Computed values

CaBe3O4 in P-62c | r²SCAN | mass density: 2.80 g/cm3 | energy relative to competing phases: 78 meV per atom | cohesive energy (E_coh): 6.07 eV/atom
RaHfF6 in Fm-3m, #225 | GGA-PBEsol | mass density: 4.26 g/cm3
K4NiGe4 in I-4, #82 | r²SCAN | mass density: 2.73 g/cm3 | energy relative to competing phases: 101 meV per atom | cohesive energy (E_coh): 2.79 eV/atom
HfMo2 in Fd-3m, #227 | GGA-PBE | mass density: 11.32 g/cm3 | energy relative to competing phases: -115 meV per atom | cohesive energy (E_coh): 6.51 eV/atom | DOS at the Fermi level: 0.51 per eV per atom; vs experiment: HfMo2 (phase not stated): density 11.5 g/cm³ (approximate)
Sc2Mo4Al3B6 in R-3m, #166 | GGA-PBE | mass density: 5.51 g/cm3 | energy relative to competing phases: -30 meV per atom | cohesive energy (E_coh): 6.02 eV/atom | DOS at the Fermi level: 0.54 per eV per atom
NiTa3S6 in P6322 | r2SCAN+rVV10 | mass density: 7.74 g/cm3 | energy relative to competing phases: -12 meV per atom | cohesive energy (E_coh): 6.01 eV/atom | DOS at the Fermi level: 0.25 per eV per atom
Zr3Te2 in I4/mmm | r2SCAN+D4 | mass density: 6.75 g/cm3 | energy relative to competing phases: 37 meV per atom | DOS at the Fermi level: 0.37 per eV per atom
LiRhS2 in P-3m1 | r²SCAN | mass density: 4.58 g/cm3 | energy relative to competing phases: -13 meV per atom
FeF3 in Imma | r2SCAN+U | mass density: 3.49 g/cm3; vs experiment: FeF3 (hexagonal): density 3.52 g/cm³
potassium azide (KN3) in P4/mmm, #123 | r²SCAN | mass density: 1.96 g/cm3 | energy relative to competing phases: 25 meV per atom | cohesive energy (E_coh): 3.97 eV/atom; vs experiment: KN3 (body-centred tetragonal, I4/mcm): density 2.04 g/cm³
ScTi2MnRu4 in I41/amd | r²SCAN | mass density: 8.53 g/cm3 | energy relative to competing phases: 35 meV per atom | cohesive energy (E_coh): 5.80 eV/atom | DOS at the Fermi level: 0.60 per eV per atom
YbY2O4Cl in P4/mmm, #123 | r²SCAN | mass density: 5.67 g/cm3 | energy relative to competing phases: 188 meV per atom | cohesive energy (E_coh): 6.26 eV/atom
Co2Mn2O5(OH)3 in Pm, #6 | r2SCAN+rVV10 | mass density: 5.21 g/cm3 | energy relative to competing phases: 28 meV per atom | cohesive energy (E_coh): 4.66 eV/atom
double perovskite Sr2CaTeO6 | r²SCAN | mass density: 5.23 g/cm3 | energy relative to competing phases: -39 meV per atom | cohesive energy (E_coh): 5.12 eV/atom
LaAlTeO6 in P-31c | r2SCAN+rVV10 | mass density: 5.59 g/cm3 | energy relative to competing phases: -18 meV per atom | cohesive energy (E_coh): 5.71 eV/atom
Sc2AlGe2 in Immm | r²SCAN | mass density: 4.72 g/cm3 | energy relative to competing phases: 24 meV per atom | cohesive energy (E_coh): 4.60 eV/atom | DOS at the Fermi level: 0.47 per eV per atom
half-Heusler NbIrGe in F-43m, #216 | r²SCAN | mass density: 11.08 g/cm3 | energy relative to competing phases: -200 meV per atom | cohesive energy (E_coh): 6.54 eV/atom
KCuF4 in Cmcm | r²SCAN | mass density: 3.44 g/cm3 | energy relative to competing phases: -17 meV per atom | cohesive energy (E_coh): 3.58 eV/atom
HfNi2Be2 in I4/mmm, #139 | r²SCAN | mass density: 8.83 g/cm3 | energy relative to competing phases: 186 meV per atom | cohesive energy (E_coh): 4.93 eV/atom | DOS at the Fermi level: 0.66 per eV per atom
LiBa2InO4 in I-4, #82 | r²SCAN | mass density: 5.69 g/cm3 | energy relative to competing phases: 113 meV per atom | cohesive energy (E_coh): 4.69 eV/atom
NbTc2Ge in Fm-3m, #225 | r²SCAN | mass density: 10.03 g/cm3 | cohesive energy (E_coh): 6.03 eV/atom | DOS at the Fermi level: 0.597 per eV per atom
GdPt2HgIn6 in I4/mmm, #139 | r²SCAN | mass density: 10.46 g/cm3 | energy relative to competing phases: 4 meV per atom | cohesive energy (E_coh): 3.59 eV/atom | DOS at the Fermi level: 0.31 per eV per atom
alpha-PbO2-type manganous fluoride | r2SCAN+U | mass density: 3.98 g/cm3 | energy relative to competing phases: -333 meV per atom; vs experiment: density 3.99 g/cm³ (orthorhombic high-pressure phase (II), X-ray density, X-ray diffraction)
TlZrSe2 in P6_3/mmc, #194, nonmagnetic calculation | r²SCAN | mass density: 7.42 g/cm3 | cohesive energy (E_coh): 4.34 eV/atom | DOS at the Fermi level: 0.87 per eV per atom